Computed values

Calculations on BaMoO4 (I41/amd) with LDA (remark: doubtful) yield a hole mass (harmonic mean over directions) of 2.724 m_e.
With r²SCAN, we obtain for NaSnF$_{2}$I (P2$_{1}$/m) a hole mass (harmonic mean over directions) of 1.245 m_e.
With r²SCAN, we obtain for Ba$_{4}$PI$_{5}$ (Immm) (remark: doubtful) a hole mass (harmonic mean over directions) of 2.973 m_e.
With r²SCAN, we obtain for BaZrSn$_{2}$O$_{7}$ (C2) (remark: doubtful: two programs disagree under PBEsol) a hole mass (harmonic mean over directions) of 2.990 m_e.
Calculations on CsSrBi (P4/nmm) (external pressure of 3 GPa) with r²SCAN yield a hole mass (harmonic mean over directions) of 0.784 m_e and a median energy of the optical transitions of 3.793 eV.
With revTPSS, we obtain for BeAs$_{2}$ (C2/c) (external pressure of 12 GPa) a hole mass (harmonic mean over directions) of 0.165 m_e.
Calculations on C$_{4}$H$_{10}$N$_{2}$S$_{4}$ (P2$_{1}$/c) with LDA yield a hole mass (harmonic mean over directions) of 1.307 m_e.
With WC, we obtain for Pb$_{2}$CdBeTe$_{4}$ (P3m1) a hole mass (harmonic mean over directions) of 0.542 m_e.
Calculations on Ca2HgC3N6 (C2/m) with mTASK yield a hole mass (harmonic mean over directions) of 0.912 m_e.
Calculations on ScCuHf$_{2}$N$_{4}$ (Cmcm) with GGA-PBEsol (remark: doubtful: the gap is so narrow that the bands may be inverted) yield a hole mass (harmonic mean over directions) of 0.671 m_e.
Calculations on nitrogen (N) (P6$_{3}$/mmc) with rev-vdW-DF2 (remark: doubtful) yield a hole mass (harmonic mean over directions) of 3.211 m_e.
With mTASK, we obtain for CaBSbO$_{5}$ (P3$_{1}$21) (remark: doubtful) a hole mass (harmonic mean over directions) of 1.611 m_e.
With GLLB-SC, we obtain for KTlI2 (R-3m) a hole mass (harmonic mean over directions) of 1.267 m_e.
With r2SCAN+D3(BJ), we obtain for COS (R3m) (+2% biaxial strain in the (10-10) plane, other dimensions held) (remark: doubtful) a hole mass (harmonic mean over directions) of 3.706 m_e.
Calculations on phosphorus pentachloride (PCl$_{5}$) (P4/nmm) with LDA yield a hole mass (harmonic mean over directions) of 1.848 m_e.
With r2SCAN+D3(BJ), we obtain for C2Sb2O6S2 (C2/c) (at 6 GPa) a hole mass (harmonic mean over directions) of 0.892 m_e.
With SCAN+rVV10, we obtain for B1 aluminum nitride (uniaxial [110] strain of -3%, laterally clamped) a hole mass (harmonic mean over directions) of 0.608 m_e, an energy relative to the unstrained cell of 16.95 meV/atom and a uniaxial stress, positive in tension of -22.38 GPa.
With LDA, we obtain for Ba$_{2}$Bi$_{2}$O$_{5}$ (P2$_{1}$/c) (uniaxial [010] strain of +1.5%, laterally clamped) a hole mass (harmonic mean over directions) of 1.455 m_e.
Calculations on Sr$_{2}$SnPbO$_{6}$ (C2/m) with r2SCAN-L (remark: doubtful) yield a hole mass (harmonic mean over directions) of 1.982 m_e.
With r²SCAN, we obtain for LiCuZnHfS4 (P222) a hole mass (harmonic mean over directions) of 1.451 m_e.
Calculations on KInC$_{2}$O$_{6}$ (R$\bar{3}$) with WC (remark: doubtful) yield a hole mass (harmonic mean over directions) of 3.511 m_e.
Calculations on SrNiYTaO6 (F-43m) with SCAN+rVV10 yield a hole mass (harmonic mean over directions) of 0.715 m_e and a largest spin moment on one atom of 1.672 μB.
Calculations on lanthanum disilicate (La$_{2}$Si$_{2}$O$_{7}$) (C2/m) with vdW-DF-cx (remark: doubtful) yield a hole mass (harmonic mean over directions) of 1.267 m_e.
With N12, we obtain for ordered Ba$_{0.5}$Sr$_{0.25}$Ca$_{0.25}$Se$_{0.75}$S$_{0.25}$ (C2/m) (C2/m atomic arrangement with 50% mixed pairs) a hole mass (harmonic mean over directions) of 0.523 m_e.